compound	symmetry	theory	remark	formation energy per atom [eV atom⁻¹]
MgCd4SSe4	Imm2, #44	r²SCAN	-	-0.92
CaLi2As2	P-3m1	AM05	doubtful: it includes the strain energy of another functional's geometry	-0.53
HfNbTi2C4	P2/m, #10	r²SCAN	-	-0.98
Ta2NbN3	Amm2, #38	LAK	doubtful: it includes the strain energy of another functional's geometry	-1.25
NaGeO6I	P312, #149	LAK	-	-1.26
Ag3P11	Cm, #8	GGA-PBEsol	-	-0.05
Ba3NF3	P2_1/m, #11	HSE06	-	-2.72
Cd2Si2P3Sb	C2	LDA	-	-0.10
Si5C2Ge3	Cm, #8	r²SCAN	-	0.16
HfTiMnPd	P4mm	HSE06	-	-0.15
HfNb3Ti2N6	P3m1, #156	HSE06	-	-1.48
Hg3S2Se	R3m	HSE06	-	-0.26